Calculated properties

| crystal | system | functional | remark | result |
|---|---|---|---|---|
| 5-layer stack of WS2 in AbA BcB CaC BcB CbC stacking | sites lettered from the bottom, anions in capitals | r2SCAN+rVV10 | not checked against measurements | vacuum-aligned CBM at fractional position 0.53 along Γ→K (top-side vacuum reference) -4.054 eV; layer-projected weight of the conduction band minimum (CBM) on layer 1 from the bottom 12 %; layer-projected weight of the conduction band minimum (CBM) on layer 2 from the bottom 22 %; layer-projected weight of the conduction band minimum (CBM) on layer 3 from the bottom 22 %; layer-projected weight of the conduction band minimum (CBM) on layer 4 from the bottom 29 %; layer-projected weight of the conduction band minimum (CBM) on layer 5 from the bottom 14 % |
| 5-layer stack of BN in Ab Ca Ab Ba Ab stacking | sites lettered from the bottom, anions in capitals | HSE06 on r2SCAN+rVV10 geometries | not checked against measurements | vacuum-aligned CBM at M (top-side vacuum reference) -1.030 eV; layer-projected weight of the conduction band minimum (CBM) on layer 1 from the bottom 2 %; layer-projected weight of the conduction band minimum (CBM) on layer 2 from the bottom 13 %; layer-projected weight of the conduction band minimum (CBM) on layer 3 from the bottom 32 %; layer-projected weight of the conduction band minimum (CBM) on layer 4 from the bottom 40 %; layer-projected weight of the conduction band minimum (CBM) on layer 5 from the bottom 12 % |
| 5-layer stack of WSe2 in AbA BaB AcA CaC AcA stacking | sites lettered from the bottom, anions in capitals | HSE06 on r2SCAN+rVV10 geometries | not checked against measurements | vacuum-aligned CBM at fractional position 0.53 along Γ→K (top-side vacuum reference) -3.639 eV; layer-projected weight of the conduction band minimum (CBM) on layer 1 from the bottom 14 %; layer-projected weight of the conduction band minimum (CBM) on layer 2 from the bottom 30 %; layer-projected weight of the conduction band minimum (CBM) on layer 3 from the bottom 28 %; layer-projected weight of the conduction band minimum (CBM) on layer 4 from the bottom 21 %; layer-projected weight of the conduction band minimum (CBM) on layer 5 from the bottom 7 % |
| a 5-layer stack of MoS2 in AbA BcB CaC AbA CaC stacking | sites lettered from the bottom, anions in capitals | rev-vdW-DF2 with spin-orbit coupling | not checked against measurements | vacuum-aligned CBM at fractional position 0.56 along Γ→K (top-side vacuum reference) -4.628 eV; layer-projected weight of the conduction band minimum (CBM) on layer 1 from the bottom 30 %; layer-projected weight of the conduction band minimum (CBM) on layer 2 from the bottom 39 %; layer-projected weight of the conduction band minimum (CBM) on layer 3 from the bottom 22 %; layer-projected weight of the conduction band minimum (CBM) on layer 4 from the bottom 7 %; layer-projected weight of the conduction band minimum (CBM) on layer 5 from the bottom 2 % |